First-principles data

The neutral V_Sb defect (site 3 of 7) in Al₂Ga₃In₂Sb₇ in Imm2 (28-atom host supercell) was studied in HSE06, where its theoretical electronic gap between occupied and empty levels equals 0.000 eV.